AuAgSn$_{4}$ (Imma, No. 74); GGA-PBEsol (remark: doubtful: it relaxed to a cell whose proportions differ from the given one's by over 8%); E$_{f}$ -0.07 eV per atom